When rhombohedral Nb3FeBa2Rb2O12 (#160) is calculated with PBEsol+U, the maximum longitudinal piezoelectric constant e33 is 12.02 C m⁻², the maximum longitudinal piezoelectric strain coefficient is 93.1 pC/N, the g33,max is 30.1 mV m/N, the max. piezoelectric shear coefficient d_shear is 175.1 pC/N, the hydrostatic piezoelectric coefficient dh is 42.9 pC/N and the maximum electromechanical coupling coefficient k_t² is 27.0 %.
We ran a symmetry test for piezoelectricity on rhombohedral Nb3FeBa2K2O12 (#160) and found that its maximum longitudinal piezoelectric constant e33 is 0.00 C m⁻², its maximum longitudinal piezoelectric strain coefficient is 0.0 pC/N, its unsigned longitudinal piezoelectric modulus d in the c direction is 0.0 pC/N, its g33,max is 0.0 mV m/N, its max. piezoelectric shear coefficient d_shear is 0.0 pC/N and its hydrostatic piezoelectric coefficient dh is 0.0 pC/N.